AlSb (aluminium antimonide) in #216, neutral aluminum-on-antimony antisite ($\mathrm{Al_{Sb}}$), 32-atom supercell; PBE+D4; largest spin moment on one atom 0.000 μB
HgMnTe$_2$ in #115; DFT-PBE; largest spin moment on one atom 4.084 μB
GeSiO$_4$ in #65, nitrogen-for-oxygen substitution ($\mathrm{N_{O}}$) (next to 2 Ge and 1 Si), 3.12% N doping, -1% biaxial strain in the (001) plane ({001} in the parent tetragonal cell); DFT-PBEsol (remark: doubtful); largest spin moment on one atom 0.519 μB
Mg$_2$Zn$_3$O$_5$ in #44, nitrogen-for-oxygen substitution ($\mathrm{N_{O}}$) (next to 3 Mg and 1 Zn), 10% N-doped; DFT-r2SCAN (remark: doubtful); largest spin moment on one atom 0.547 μB
Hf$_2$ZrMoSe$_4$Te$_4$, sheet; DFT-HSE06 (remark: doubtful); largest spin moment on one atom 0.499 μB
VSeTe in #164, sheet, layer count 2; DFT (LDA); largest spin moment on one atom 1.057 μB
GeSi$_5$N$_8$ in #6, neutral nitrogen monovacancy ($\mathrm{V_{N}}$) (site 8 of 8), 28-atom supercell; DFT (LDA) (remark: doubtful); largest spin moment on one atom 0.143 μB
Na$_2$ReI$_6$ in #148, sheet, layer count 2; rev-vdW-DF2; largest spin moment on one atom 2.299 μB
HfSe$_2$ (hafnium(IV) selenide), neutral selenium monovacancy ($\mathrm{V_{Se}}$) in a sheet, +1% in-plane biaxial strain, 36-atom supercell; DFT-PBE; largest spin moment on one atom 0.000 μB
MnBi$_2$Se$_2$Te$_2$ in #166, sheet, layer count 2; DFT (LDA); largest spin moment on one atom 4.174 μB
MgNi$_2$O$_3$(10$\bar{1}$0) surface in #164, 7.7 Å thick; PW91; largest spin moment on one atom 1.502 μB
As2FeAlO6 in R3m; DFT-PBEsol; largest spin moment on one atom 3.974 μB
CaMgNi$_4$O$_8$ in #82; r2SCAN0; largest spin moment on one atom 1.029 μB
NaCrSe$_2$(11$\bar{2}$0) surface in #166, 5.6 Å thick; DFT-PBE; largest spin moment on one atom 3.656 μB
CoFe$_2$(010) surface in #65, 11.8 Å thick; DFT (LDA); largest spin moment on one atom 2.679 μB
AlH3 in Fd-3m, neutral Al vacancy, 64-atom cell; DFT-PBE; largest spin moment on one atom 0.033 μB